Computed values

triclinic C8H6BrN3O2 (space group P-1), at 4 GPa
functional: vdW-DF3-opt2
computed band gap: 2.32 eV

Ba6ScPbO2 (space group I4/mmm)
functional: PET-OMat-S (machine-learned potential)
volume: 35.0 Å³/atom

rhombohedral CuInSi2O6 (space group R3), biaxial ε_∥ = +0.5%, (0001) plane
functional: HSE06
mean electron mass: 0.36 m_e

La3Pd4Zn4 (space group Immm)
functional: PBEsol
density of states within about 0.4 eV of the Fermi level: 0.541 states/eV per atom
shear modulus (Hill average): 20.25 GPa
Young's modulus (Hill average): 56.56 GPa
Poisson's ratio (Hill average): 0.397
longitudinal speed of sound in a polycrystal: 3.750 km/s
transverse speed of sound in a polycrystal: 1.551 km/s

orthorhombic CuGeP2 (space group Pmm2)
functional: BEEF-vdW
remark: doubtful: it includes the strain energy of another functional's geometry
energy relative to the I-42d order: -20.00 meV/atom

monoclinic Ga2Si2Se7 (space group C2/m)
functional: PBEsol
lowest optical phonon at the zone centre (negative if imaginary): -125.5 cm⁻¹

orthorhombic titanium vanadium oxide (Ti3VO8) (space group Immm)
functional: HSE06
largest spin moment on one atom: 0.863 μB

SnHg5Se5Te (space group P2/m), at 3 GPa
functional: r2SCAN
density of states within about 0.4 eV of the Fermi level: 0.282 states/eV per atom

trigonal magnesium beryllium cadmium sulfide (Mg2BeCd3S6) (space group P3m1)
functional: r2SCAN
mean electron mass: 0.26 m_e

trigonal Ca2OF2 (space group P-3m1)
functional: PBEsol
remark: doubtful
hole mass (harmonic mean over directions): 2.242 m_e

LaY2Co4Ga2 (space group C2/m), +2.25% uniaxial strain along [001]
functional: PBEsol
net moment: 0.08 μB/atom

Al3Mo2Cu (space group P4/mmm), -2% biaxial strain in the (001) plane
functional: HSE06
density of states within about 0.2 eV of the Fermi level: 0.367 states/eV per atom
mean in-plane stress, positive in tension: -6.158 GPa

orthorhombic magnesium palladium oxide (Mg2PdO3) (space group Immm)
functional: LAK
density of states within about 0.2 eV of the Fermi level: 0.581 states/eV per atom

rhombohedral cobalt bismuth oxide (CoBiO) (space group R-3m)
functional: SevenNet-0 (machine-learned potential)
lowest optical phonon at the zone centre (negative if imaginary): 27.14 cm⁻¹

tetragonal titanium silicide (TiSi) (space group P4/mmm)
functional: SG4
remark: doubtful: the cell is unstable against strain in DFT
elastic constant C11: 270.6 GPa
elastic constant C12: 50.08 GPa
elastic constant C13: 108.9 GPa
elastic constant C33: 274.1 GPa
elastic constant C44: 93.46 GPa

2H β-CuCNS, -4.5% [11-20] uniaxial strain
functional: HSE06
mean transverse strain: 1.351 %

monoclinic lithium lutetium niobium oxide (LiLu2NbO6) (space group P2_1/c), biaxial ε_∥ = +1.6%, (010) plane
functional: r2SCAN+SOC
energy relative to the unstrained cell: 3.069 meV/atom
mean in-plane stress, positive in tension: 2.605 GPa

monoclinic barium lanthanum niobium oxide (Ba2LaNbO6) (space group C2/m), [010], [100] shear strain component = +1.5%
functional: HSE06
mean distance to the nearest neighbour: 2.171 Å
shortest distance from Ba to its first shell of neighbours: 2.690 Å
longest distance from Ba to its first shell of neighbours: 2.883 Å

orthorhombic intermetallic MnFePtNi5 (space group Amm2), same cell size and shape as MnFeCoNi5
functional: PBEsol
bulk modulus: 298 GPa

tetragonal intermetallic AuIn4 (space group I4_1/a)
functional: PBEsol
density of states within about 0.2 eV of the Fermi level: 0.409 states/eV per atom

orthorhombic intermetallic Hf2FePb (space group Cmcm)
functional: PBEsol
density: 13.51 g/cm³
mean distance to the nearest neighbour: 2.774 Å
lattice constant a: 3.250 Å
lattice constant b: 21.69 Å
lattice constant c: 4.325 Å
mean distance from the Pb site to its 2 nearest neighbours: 2.771 Å

trigonal Ge2Sn4Se5Te (space group P3m1)
functional: N12
energy of formation: -0.30 eV/atom

monoclinic nickel vanadium oxide (NiVO4) (space group C2/m), +1.5% [010] uniaxial strain
functional: PBEsol
net moment: 0.07 μB/atom

Sc6CSb (space group R-3)
functional: r2SCAN
computed band gap: 0.00 eV